First-principles data

Compound  Symmetry  Case  Theory  Remark  Result
InPt3  C2/m  neutral N(i) defect, periodic cell with 32 atoms  DFT-PBEsol  doubtful: it relaxed to a cell whose proportions differ from the given one's by over 8%  density of states within about 0.4 eV of the Fermi level 0.584 states/eV per atom
(101) GaTi5Sb2 surface  I4/mcm  4.6 Å thick film  DFT-HSE06  -  work function 4.00 eV
(010) Ag2SiTe3 surface  Cmc21  11.4 Å thick film  DFT-r2SCAN  -  calculated smallest direct gap 1.024 eV
(110) Mn2TaSi surface  Fm-3m  8.2 Å thick film  HISS  -  calculated band gap 0.00 eV
(100) AuSrP surface  I41md  4.3 Å thick film  DFT-r2SCAN  -  surface energy 0.86 J/m²
Ti2Hf2CN3  P4/mmm  Si(C) defect, site fraction 1/4  DFT-r2SCAN  -  substitution energy 4.02 eV
V3C  Pmmn  neutral C vacancy, 32-atom cell  DFT-r2SCAN  -  mean outward shift of the defect site's first shell of neighbours -0.039 Å; largest shift of a host atom 0.153 Å
(001) cadmium hexafluorozirconate surface  Fm-3m  8.4 Å thick film  DFT-PBEsol  -  ionization potential 9.91 eV
Nb3VTe8  R-3m  sheet, 2 layers  HSE06+D3(BJ)  not the ground state  calculated band gap 0.00 eV
Ni2LiP2  I4/mmm  Mg(Li) defect, site fraction 1/5  r²SCAN+SOC  -  density of states within about 0.4 eV of the Fermi level 0.483 states/eV per atom
ZnO  Pnma  (001) surface, 7.8 Å film  DFT-PBEsol  -  surface energy 0.55 J/m²
InIr4Sr2Sb3  C222  Ge(Sb) defect (4-fold site), site fraction 1/9  PET-MAD-S 1.6 (machine-learned potential)  -  substitution energy 0.17 eV
(010) InCu2SeS2 surface  Cc  11.6 Å thick film  DFT-PBEsol  -  surface energy 0.56 J/m²
wurtsalt ZnZrN2  P3m1  (11-20) surface, 8.2 Å film  r²SCAN+rVV10  -  surface energy 1.87 J/m²
AgPd14Hf  P4/mmm  neutral Vac(Pd) defect (site 2 of 5), periodic cell with 32 atoms  AM05  -  density of states within about 0.4 eV of the Fermi level 1.130 states/eV per atom
Nb3Te  Pm-3n  S(Te) defect, site fraction 1/16  DFT-HSE06  -  density of states within about 0.4 eV of the Fermi level 0.445 states/eV per atom